Computed values

Q: What does collision-limit rate theory on PW6B95-D3(BJ)//ωB97X-D3(BJ) give for the protonolysis reaction YCl3(g) + N2H4(g) → Y(NH2NH)Cl2(g) + HCl(g) (remark: the same calculation in ωB97M-V missed its lab check on rates; no saddle was found, and the real rate may be far lower; the pair may be trapped as a complex)?
A: The log10 of an upper bound on the high-pressure-limit rate coefficient in cm³ molecule⁻¹ s⁻¹ at 100 °C is -16.6, the log10 of an upper bound on the high-pressure-limit rate coefficient in cm³ molecule⁻¹ s⁻¹ at 200 °C is -15.1, the log10 of an upper bound on the high-pressure-limit rate coefficient in cm³ molecule⁻¹ s⁻¹ at 300 °C is -14.1 and the log10 of an upper bound on the high-pressure-limit rate coefficient in cm³ molecule⁻¹ s⁻¹ at 400 °C is -13.4.

Task: estimate the PBE0-D3(BJ)//ωB97X-D3(BJ) result for the gas-phase ion-pair formation e⁻ + TeMe(NHtBu) → Te(NHtBu)⁺ + CH3⁻ + e⁻ (remark: not checked against measurements; a ground state's spin is unsure).
Answer: 0 K thermochemical limit for the reaction 9.64 eV

Task: estimate the DFT-PBEsol result for O_i in CoSi2 [Fm-3m] (displacing one Co atom from its lattice site) (remark: not checked against measurements).
Answer: relative formation energy of O (most stable site = 0) under extreme Co-rich conditions, at which a native defect forms at no energy cost 0.00 eV, relative formation energy of O (most stable site = 0) under extreme Si-rich conditions, at which a native defect forms at no energy cost 0.66 eV and formation energy relative to the most stable O site, at the midpoint of the chemical potential range 0.23 eV

Q: What does r²SCAN on HSE06 geometries give for Zr_Al–V_Al in wurtzite AlN (charge -1, spin 1/2, about C1 symmetry, nucleus: Al with 4 N at 1.87 to 1.89 Å, 1.87 Å from the atom with the most spin) (remark: the isotropic part lacks core polarization)?
A: The ²⁷Al isotropic hyperfine coupling constant is -29.3 MHz and the ²⁷Al anisotropic hyperfine constant b (A∥ = a + 2b) is 1.10 MHz.

Q: What does r²SCAN+rVV10//rev-vdW-DF2 give for MoBr4 adsorbed on the Si-terminated Mo3Si(110) surface precovered with 17.7 Si atoms/nm² (1.35 nm² surface supercell) (remark: the same calculation in rev-vdW-DF2 missed its lab check on clean surfaces; the surface itself rearranges; it may split as it lands; the search may have missed a lower arrangement of the layer)?
A: The adsorption energy penalty vs. the clean surface (positive = weaker binding) is 0.88 eV.

Task: estimate the PBEsol on r²SCAN+rVV10 geometries result for Nd/Al co-doped SrTiO3 perovskite (2 Nd replacing Sr and 2 Al replacing Ti per 8 f.u.) (one fully relaxed SQS supercell, Cm symmetry, apc ≤ bpc ≤ cpc) (remark: this method missed its lab check).
Answer: ε∞,aa 5.77, clamped-ion permittivity along the b axis 5.73 and ε^∞_cc 5.73

Q: What does PW6B95-D3(BJ)//ωB97X-D3(BJ) give for the gas-phase protolysis Mo((CH3)3CN)2Cl2 + HI → Mo((CH3)3CN)2ClI + HCl (remark: the same calculation in ωB97M-V missed its lab check on activation energies)?
A: The enthalpy of activation at 298 K (singlet pathway, from separated reactants) is 26.0 kJ mol⁻¹.

Task: estimate the r²SCAN+rVV10 result for the band of the W-C stretch of C bonded to O and W (2 modes per cell) at the reacting site after the step W(CO)6 → W(CO)5* + CO* on bare (0001)-oriented Ru (1.0 nm² supercell) (remark: such values missed their lab check in r2SCAN+rVV10; the product may have lower forms).
Answer: lowest harmonic frequency in the band 389 1/cm and maximum harmonic wavenumber among the band's modes 411 1/cm

Task: estimate the HSE06-D3(BJ)//r²SCAN+rVV10 with a ωB97M-V cluster correction result for the etch step (*O)3SiF + HCl(g) + H2O(g) → (*O)2SiClF + *OH + H2O(g) (HCl breaking the Si-O back bond, with H2O as the proton's relay) on amorphous SiO2 surface with a coverage of 4.1 OH/nm² (at the Si atom initially bonded to one F (1.58 Å) and three O (1.60, 1.61, 1.63 Å), 1.63 Å bond cleaved, 1.45 nm² surface cell) (remark: r2SCAN+rVV10 missed its lab check on barriers; a lower path may exist; one patch of a glass that a learned potential made; one site of one small amorphous model; the reference surface relaxed to a lower form; the surface is metastable, as it has a lower form).
Answer: relative TS energy (separated reactants = 0) 0.24 eV

Q: What does RPBE on r²SCAN geometries give for one impact of a neutral 25 eV Kr atom on Si0.5Ge0.5(100)-(2×1), with one Cl on each dimer atom (incident along the normal, on a line that passes 0.53 Å from Cl 2.0 Å above the top and 1.22 Å from Ge at the top, slab at 0 K) (remark: not checked against measurements; one trajectory, not a mean)?
A: The energy of the relaxed post-impact slab and all outgoing species at rest, relative to the initial slab plus the isolated projectile is 5.12 eV.

Q: What does DFT (r2SCAN) give for AlN with dual cation substitution by Be (4.17%) and Zr (4.17%) in the layered-hexagonal (h-BN-type) phase, layers held planar (zero stress, one Al44Be2Zr2N48 special quasirandom structure (SQS)) (remark: the same calculation in HSE06 missed its lab check)?
A: The calculated VBM–CBM gap (counting any defect levels) is 3.1 eV.

Q: What does RPBE//r²SCAN+rVV10 give for the reaction Ca* + 2 Htfac(g) → Ca vacancy holding 2 H + Ca(tfac)2(g) (tfac = trifluoroacetylacetonate) at a top Ca atom (originally bonded to 5 O) on bare CaO(100) (1.37 nm² cell) (remark: r2SCAN+rVV10 missed its lab check on which materials etch)?
A: The overall ΔE per removed atom is -0.99 eV.

Q: What does ωB97M-V/SMD//B3LYP-D4 give for the Si-Si bond oxidation of SiF3-SiF3 (silicon cluster model) by H2O2 in aqueous solution (3 additional explicit water molecules, 1 M etchant, stepwise oxidation) (remark: this method missed its lab check; no saddle was found, so a constrained structure stands in for it)?
A: The ΔEel of the sixth saddle point vs. separated reactants, Si-O breaks is -57.5 kJ mol⁻¹.

Task: estimate the binary-encounter-Bethe (BEB) theory on Hartree-Fock orbitals with an ωB97M-V threshold result for gaseous NF2Cl (name: chlorodifluoroamine) (remark: this method missed its lab check).
Answer: total electron ionization (EI) cross-section maximum 6.19 Å²

Q: What does DFT-PBEsol give for the band of the C-H stretch of CH3 bonded to N (mixed with the antisymmetric C-H stretch of CH3 bonded to N; the higher in wavenumber of 2 such; 3 modes per cell) at the reacting site after the step Ti(NMe2)4 → Ti(NMe2)3* + NMe2* on bare (111)-oriented Ir (1.0 nm² supercell) (remark: the product may have lower forms)?
A: The avg. bond length (stretching bonds) is 1.110 Å.

Task: estimate the PBEsol on rescaled r²SCAN geometries result for a free-standing [001] NW (diameter 0.77 nm) of Pt2Si [I4/mmm] (18 atoms/cell, cell formula Pt12Si6) (remark: not checked against measurements; run without spin, though it may be magnetic).
Answer: per-atom excess energy E_exc vs. bulk (0 K) 1.032 eV/atom and excess energy normalized by the nominal surface area at 0 K 2.08 J/m²